First-principles data

Crystal	Case	Method	Remark	log10 of the relative uptake rate on W(110) versus Si3N4 at 150 °C	log10 of the relative uptake rate on W(110) versus Si3N4 at 250 °C	log10 of the relative uptake rate on W(110) versus Si3N4 at 350 °C
uncovered W(110) vs. NH2/NH-terminated amorphous Si3N4 (4.3 and 4.3 per nm² respectively)	initial uptake of bis(diethylamino)silane after the inhibitor aniline (100 Pa; a layer with a one-molecule gap in each cell wherever it stays), precursor at 10 Pa	transition-state theory on r2SCAN+rVV10 (no better than guessing on published processes)	this method missed its lab check on sticking probabilities; first steps on ideal surfaces, not a film's selectivity; one patch of a glass that a learned potential made; the slab has a lower form; this approach missed its lab check on selectivity; uptake on W(110) may be too high	13.0	11.9	11.2